La-Rh-Cu compound La$_2$Rh$_2$Cu [C2/c, No. 15] by r²SCAN -> unscreened free-carrier plasma energy ħω_p 2.86 eV, minimum Drude plasma frequency over polarization directions 2.69 eV, ħω of the lowest plasmon 10.80 eV, solar-weighted absorptance of an optically thick sample 45 %, visible transmittance T$_{vis}$ at a film thickness of 10 nm 21 %, width of the hyperbolic frequency range 0.00 eV